Q: What does rev-vdW-DF2 give for SiI₃CH₂CHCH₂* → SiI₂CH₂CHCH₂* + I* on Co/Si-terminated CoSi₂(110) (remark: not checked against measurements)?
A: The energy change of the surface reaction, each species adsorbed on its own is -1.60 eV.

Q: What does HSE06-D3(BJ)//r²SCAN+rVV10 with a ωB97M-V cluster correction give for the etch step (*Si)SiF3 → *SiF + SiF2(g) (SiF2 leaving; once the site has reacted with 2 HF) on slab of Si(110) whose top-layer atoms are each capped with one H (1.25 nm² cell) (remark: r2SCAN+rVV10 missed its lab check on desorption; may include the relief of strain in an etched pit)?
A: The reaction energy for infinitely separated products is 0.76 eV and the desorption energy E_des of the volatile product is 0.34 eV.

Q: What does rev-vdW-DF2 give for the splitting of surface-bound CH₃CH(CH₃)OH into surface-bound CH₃CH(CH₃)O and one hydrogen adatom on the silicon/titanium-terminated (131) face of C54 TiSi₂ (a-axis shortest, c-axis longest) (remark: not checked against measurements)?
A: The energy change of the surface reaction, each species adsorbed on its own is -0.73 eV.

Task: estimate the rev-vdW-DF2 on r²SCAN+rVV10 geometries result for the reaction La-O + H2S → La-SH + H-O of one molecule with one La-O bond in vitreous La₂Si₂O₇ (at one 2.43 Å bond picked as typical, with the attacked La bonded to 6 O, and the leaving O to 1 Si and 2 La at angles of 116° and 136° to the bond) (remark: the same calculation in r2SCAN+rVV10 missed its lab check on reaction energies; a learned potential made the glass; other bonds change too; the search is unsure in glasses with a metal; the attacked bond doesn't fully break).
Answer: reaction energy ΔE referenced to the isolated molecule and the bare glass, negative if favorable 1.40 eV

Task: estimate the r²SCAN+rVV10//rev-vdW-DF2 result for the reaction H2* → 2 H* on Al-terminated RuAl(100) precovered with 5.6 I per nm² (1.07 nm² cell) (remark: not checked against measurements; a stray imaginary mode, so a lower structure may lie near).
Answer: energy change of the surface reaction, each species adsorbed on its own -0.61 eV

Q: What does rev-vdW-DF2 give for the reaction Al(C2H5)3Cl* + NiCl* → Al(C2H5)2Cl* + Ni(C2H5)Cl* on Al-terminated Ni2Al3(10-11) (remark: this method puts whole depositions too far uphill)?
A: The energy change of the surface reaction, each species adsorbed on its own is -0.37 eV.

Q: What does RPBE//rev-vdW-DF2 give for the TaSi₂(101̄2) surface reaction SiH₃Cl* → SiH₂Cl* + H* (Si-terminated slab, 11.8 at./nm² of preadsorbed Si) (1.53 nm² cell) (remark: not checked against measurements)?
A: The energy change of the surface reaction, each species adsorbed on its own is -1.20 eV.

Task: estimate the RPBE//rev-vdW-DF2 result for CH₃C(CH₂)NH₂* → CH₂C(CH₂)NH₂* + H* on the Ni/Si-terminated NiSi(010) surface (lattice parameters b < a < c) (remark: not checked against measurements).
Answer: energy change of the surface reaction, each species adsorbed on its own 0.23 eV